Calculated properties

gas-phase reaction SiH(CH₃)₂(NH₂) + NH₃ → SiH(CH₃)(NH₂)₂ + CH₄ by transition-state theory with Eckart tunneling on ωB97M-V//ωB97X-D3(BJ) (remark: this method missed its lab check on rates) => log10 of the reaction probability per collision (100 °C, high-pressure limit) -30.1, log10 of the reaction probability per collision (200 °C, high-pressure limit) -24.9, log10 of the reaction probability per collision (300 °C, high-pressure limit) -21.4, log10 of the reaction probability per collision (400 °C, high-pressure limit) -18.9
a shorted capacitor of polar (Pca21) Hf0.5Zr0.5O2 (001) between O-ended RuO2(100) electrodes, 8 cation planes thick, ordered alloy, rutile RuO2 strained to fit the film, abrupt single-domain model, polarization counted from cubic fluorite, with 1/2 N added for each outermost cation at its top interface, at the bottom electrode by TASK on r2SCAN+rVV10 geometries (remark: the same calculation in r2SCAN+rVV10 missed its lab check; sensitive to spin; includes any change in the interface's bonding) => change in the electron barrier on polarization switching (pointing away from the electrode minus toward it) 1.80 eV
amorphous In₂O₃ (a-In₂O₃), O atom (bonded to 4 In; 2.84 Å from the defect) at an O vacancy (charge +2; the missing O was bonded to 4 In; nearest metals In at 2.1 Å, In at 2.3 Å, In at 2.6 Å, In at 2.7 Å and In at 3.3 Å) by HSE06 on r2SCAN geometries (remark: such values missed their lab check; a learned potential made the glass) => quadrupole coupling C_Q of ¹⁷O -3.14 MHz
trigonal Al₃Ni₂ (#164), Cl at a vacancy trap on the Ni sublattice, Cl at a site neighboring 4 Al by r2SCAN+rVV10 on rescaled r2SCAN geometries (remark: not checked against measurements; the lowest interstitial has a host atom off its site, which may take a high barrier to reach; in the undisturbed crystal it would dissolve less, bind to vacancies much more strongly and perhaps move faster) => binding energy of interstitial Cl to the vacancy (positive if they attract, without zero-point energy) 1.47 eV, binding energy of interstitial Cl to the vacancy (positive if they attract, with zero-point energy from r2SCAN) 1.48 eV
CdTe:Cl (F-43m, N_Cl = 2.3×10²⁰ cm⁻³, 1.56% of Te sites), ordered neutral dopants, r2SCAN+rVV10 lattice parameters of the pristine host, spin-orbit coupling neglected by LAK on r2SCAN geometries (remark: the same calculation in HSE06 missed its lab check) => rise of the absorption edge (undoped host with as many electrons in rigid bands) 0.819 eV, optical effective mass (undoped host with as many electrons in rigid bands) 0.276 m_e, unscreened plasma energy (undoped host with as many electrons in rigid bands) 1.06 eV
H-passivated Si(100)-2×1 surface made up of H–Si–Si–H dimers, band of the symmetric Si-O stretch of O bonded to C and Si (the higher in wavenumber of 2 such; one mode per cell) at the reacting site after the step Si-H* + SiPh(OMe)3 → Si-SiPh(OMe)2* + MeOH, cell covering 1.2 square nanometres by DFT-PBEsol (remark: the product may have lower forms) => harmonic wavenumber 730 cm-1
Cl diffusion along the coincidence interface of Cu(111) with Si-terminated 3C-SiC(111), matched at 13:9 surface cells, rotated by 13.9°, SiC strained by -1.4% and -1.4% by RPBE (remark: the same calculation in r2SCAN missed its lab check; an idealized interface) => segregation energy from its most stable site in bulk Cu (negative if bound) -1.47 eV
AlN(0001) with F:Al(top) = 3:4 after 6.0 HF per nm² have adsorbed, simulation cell with a 1.00 nm² cross-section parallel to the surface by r2SCAN+rVV10 (remark: a rebuilt layer, which a real surface needn't reach; the polar slab has an unscreened field) => mean Bader charge before the modification (lifted surface N bonded to 3 H of the added atoms) -2.46 e, mean Bader charge after the modification (lifted surface N bonded to 3 H of the added atoms) -1.31 e, mean length of the intact back bonds to Al before the modification (lifted surface N bonded to 3 H of the added atoms) 1.909 Å, mean length of the intact back bonds to Al after the modification (lifted surface N bonded to 3 H of the added atoms) 1.975 Å
rutile GeO2 (P42/mnm), Ga on Ge's site next to N on O's site, in its lowest form at each charge by DFT-HSE06 (remark: depends on the cell's size; not checked against measurements) => relaxation volume (charge +4, Fermi level at the valence band top) 18.4 Å³, relaxation volume (charge +4, Fermi level at the conduction band bottom) 52.2 Å³, slope of the formation energy with tensile biaxial strain in the (001) plane (charge +4, Fermi level at the valence band top) -425 meV/%, slope of the formation energy with tensile strain under uniaxial stress along [100] (charge +4, Fermi level at the valence band top, minimum over orientations) -180 meV/%, slope of the formation energy with tensile strain under uniaxial stress along [100] (charge +4, Fermi level at the valence band top, maximum over orientations) -53 meV/%
amorphous In-Ga-Zn-O (In:Ga:Zn = 5:1:6), O atom (bonded to 2 In and 2 Zn; 3.86 Å from the defect) at interstitial H (charge +1; as a hydroxyl; nearest metals Zn at 2.4 Å, Ga at 2.5 Å, In at 2.7 Å, In at 2.7 Å and In at 3.0 Å) by DFT-r2SCAN (remark: not checked against measurements; a learned potential made the glass; includes a lasting rearrangement of the glass; without the cell's charged background, about 0.2 eV higher per unit of positive charge; with the core hole its sign may differ) => initial-state O 1s binding-energy shift (relative to its element's mean in the defect-free film) 0.41 eV, initial-state O 1s binding-energy shift (relative to the same atom without the defect) -0.06 eV
reaction Co(iPr-dad)2* → Co(CH3CH(CH3)NCHCNCH(CH3)CH3)(iPr-dad)* + H* on Co/Si-terminated CoSi(100) precovered with 1.9 N(CH3)2 per nm², 1.56 nm² cell, iPr-dad: 1,4-diisopropyl-1,4-diazabutadiene by harmonic transition-state theory on RPBE//rev-vdW-DF2 (remark: may be too fast, as any rise to the separated fragments isn't counted; the reactant is unbound in this method, so this means little) => log10 of the forward rate constant in s⁻¹ (200 °C) 13.0, log10 of the forward rate constant in s⁻¹ (300 °C) 13.1, log10 of the forward rate constant in s⁻¹ (400 °C) 13.1
HfZrO4 (Pc), N on O's site next to Ta on Hf's site, an ordered alloy, in its lowest form at each charge by DFT-r2SCAN (remark: not checked against measurements) => relaxation volume (charge -1, Fermi level at the valence band top) 1.4 Å³, relaxation volume (charge -1, Fermi level at the conduction band bottom) -0.7 Å³